Q: What does r²SCAN give for In2Si2O7 [C2/m]?
A: The mean Bader charge on indium atoms is 2.06 e, the mean Bader charge on silicon atoms is 3.34 e and the mean Bader charge on oxygen atoms is -1.54 e.

Q: What does r²SCAN give for AgNiSe3 [C2/m]?
A: The ħω_p is 0.65 eV, the r.m.s. Fermi speed is 1.75 ×10⁵ m/s, the ρ0 × λ is 230 ×10⁻¹⁶ Ω m², the minimum plasma frequency is 0.28 eV, the Drude plasma energy (maximum over directions) is 0.86 eV and the product of resistivity and electron mean free path along the most favourable axis is 141 ×10⁻¹⁶ Ω m².

Q: What does r²SCAN give for Zr3Fe2Cu2P4 [#164]?
A: The total magnetic moment per atom is 0.00 Bohr magnetons per atom.

Q: What does r2SCAN shifted to the HSE06 gap + spin-orbit coupling give for Li2PbCl4 [#122]?
A: The absorption threshold for vertical transitions at α = 1 μm⁻¹ is 4.33 eV, the calculated absorption onset relative to the band gap is 0.48 eV, the absorption threshold for vertical transitions at α = 10 μm⁻¹ is 4.42 eV, the coefficient of direct absorption for 589 nm light is 0.00 per μm and the limiting efficiency of a 0.5-micrometre-thick solar cell based on the direct absorption spectrum is 0.0 %.

Q: What does HSE06 give for Na2MnO2 [#15]?
A: The calculated band gap Eg is 2.34 eV.

Q: What does r²SCAN give for LiY2TaO6 [#146]?
A: The electron band mass is 5.50 mₑ.

Task: estimate the r²SCAN result for HfZr2Al [#123].
Answer: n(Hf 5d) per atom summed over filled states 2.9, EF-referenced center of mass of the occupied Hf 5d partial DOS -1.46 eV, n(Zr 4d) per atom summed over filled states 3.1, EF-referenced center of mass of the occupied Zr 4d partial DOS -1.57 eV, n(Al 3p) per atom summed over filled states 2.3 and EF-referenced center of mass of the occupied Al 3p partial DOS -2.59 eV

Q: What does r2SCAN+rVV10 give for C9H10O2 [#4]?
A: The hole eff. mass (b direction) is 1.6 mₑ, the hole band mass in a direction inclined at 5° to [100] is 4.6 mₑ and the hole effective mass mh* at 5° from the (001) normal is 20 mₑ.

Q: What does r2SCAN shifted to the HSE06 gap + spin-orbit coupling give for SrCa2Bi2 [P-3m1]?
A: The calculated absorption onset relative to the band gap is 0.30 eV, the absorption threshold for vertical transitions at α = 10 μm⁻¹ is 1.81 eV, the coefficient of direct absorption for 589 nm light is 28 per μm and the limiting efficiency of a 0.5-micrometre-thick solar cell based on the direct absorption spectrum is 26.3 %.

Q: What does r2SCAN + spin-orbit coupling give for RbBa3BiO6 [#167]?
A: The valence-band spin-splitting energy is 0.00 meV, the spin-splitting coefficient αVB is 0.00 eV Å, the conduction-band spin splitting Δc is 0.00 meV and the spin-splitting parameter α of the conduction band is 0.00 eV Å.

Task: estimate the r2SCAN+rVV10 result for C20H26N4NiO8 [#2].
Answer: n-type DOS effective mass 7.0 mₑ, effective density of states at the conduction band edge at 300 K 4.7e+20 cm^-3, energy separation between the two lowest conduction bands 0.52 eV, hole effective mass mp* 6.5 mₑ, density-of-states mass md* for holes 5.4 mₑ and valence band effective density of states Nv at 300 K 3.1e+20 cm^-3

Q: What does r²SCAN give for LaPd4Pt2 [#139]?
A: The optical absorption per unit volume of a small spherical particle in water between 400 and 700 nm is 16 μm²/μm³ and the optical absorption per unit volume of a small spherical particle in water between 700 and 1350 nm is 5.9 μm²/μm³.

Task: estimate the r2SCAN+rVV10 shifted to the HSE06 gap result for K2TiOSe2 [C2/m].
Answer: absorption threshold for vertical transitions at α = 1 μm⁻¹ 3.09 eV, calculated absorption onset relative to the band gap 0.09 eV, absorption threshold for vertical transitions at α = 10 μm⁻¹ 3.34 eV, coefficient of direct absorption for 589 nm light 0.00 per μm and limiting efficiency of a 0.5-micrometre-thick solar cell based on the direct absorption spectrum 3.5 %

Task: estimate the r²SCAN result for LaRu4B4 [#86].
Answer: mean Bader charge on lanthanum atoms 1.63 e, mean Bader charge on ruthenium atoms -0.15 e and mean Bader charge on boron atoms -0.26 e

Task: estimate the r²SCAN result for MnCoRuSn [#216].
Answer: n(Sn 5s) per atom summed over filled states 1.3, EF-referenced center of mass of the occupied Sn 5s partial DOS -8.79 eV, n(Sn 5p) per atom summed over filled states 3.0 and EF-referenced center of mass of the occupied Sn 5p partial DOS -4.24 eV

Task: estimate the r²SCAN result for Rb2SeO4 [Pnma].
Answer: energy above the convex hull 0.0 meV atom⁻¹, cohesive energy of the solid 3.75 eV atom⁻¹ and density 3.93 g/cm³
Experiment gives it a density of 3.9 g/cm³ (rhombic).